formula & space group & case & functional & calculated band gap [eV] \\
\hline
NiPt$_{3}$Al$_{6}$ intermetallic & P$\bar{3}$m1 & - & DFT-r2SCAN & 0.00 \\
NaAgAl2F8 & Amm2 & - & an optimally tuned hybrid with spin-orbit coupling & 8.41 \\
CaCe$_{3}$Co$_{4}$Si$_{4}$ (calcium cerium cobalt silicide) & P4mm & - & DFT-r2SCAN & 0.00 \\
ordered Sr$_{0.5}$Ca$_{1.5}$Ge$_{0.5}$Si$_{0.5}$ & P2$_{1}$/m & - & DFT-HSE06 & 0.81 \\
Ag2TiS3 & Cmce & - & evGW0 & 1.06 \\
NaSiBO$_{4}$ & Cc & - & DFT-HSE06 & 7.56 \\
MgHfN$_{2}$ (magnesium hafnium nitride) & Fd$\bar{3}$m & spin-restricted & DFT-HSE06 & 1.90 \\
Mg$_{9}$In$_{14}$GeS$_{32}$ & Cmm2 & - & DFT-HSE06 & 2.22 \\